Computed values

ScGa₅B₆O₁₈ in No. 147 was studied in DFT-r2SCAN, where its bulk elastic modulus equals 208 GPa.

Within DFT-r2SCAN, NaSiBO4 in Pca21 is found to have a bulk elastic modulus of 87 GPa.

Within DFT-PBEsol, Ge₁₅P₈Te₄ in No. 223 is found to have a bulk elastic modulus of 79 GPa.

Within r2SCAN+rVV10, GaKGe in No. 129 is found to have a bulk elastic modulus of 29 GPa.

Within DFT-r2SCAN, Be₃Pd₃Ni₂ in No. 123 is found to have a bulk elastic modulus of 189 GPa.

Within DFT-r2SCAN, LiPt2Zn in Fm-3m is found to have a bulk elastic modulus of 162 GPa.

Ta₃HgCaTl₃O₁₄ in No. 166 was studied in r2SCAN+rVV10, where its bulk elastic modulus equals 161 GPa.

Within DFT-r2SCAN, AuMnB in No. 63 is found to have a bulk elastic modulus of 151 GPa.

Within r2SCAN+U, SnTi₃O₈ in No. 51 is found to have a bulk elastic modulus of 189 GPa.

V3Fe3Si2 in R32 was studied in DFT-r2SCAN, where its bulk elastic modulus equals 170 GPa.

orthorhombic Fe₃B was studied in DFT-r2SCAN, where its bulk elastic modulus equals 211 GPa.

Hf₃Te₂O₁₂ in No. 230 was studied in DFT-r2SCAN, where its bulk elastic modulus equals 168 GPa.